Simulation summary

1. RhPdZnGa (space group F-43m): mBEEF mean atomic volume 13.6 Å³ per atom
2. W2RuNi (space group I4/mmm): DFT-r2SCAN mean atomic volume 13.9 Å³ per atom